Simulation summary

crystal & symmetry & system & theory & static dielectric constant \\
\hline
copper(I) tetracyanoborate & P4̄3m & uniaxially strained by -1.5% along [001] & DFT-r2SCAN & 3.3 \\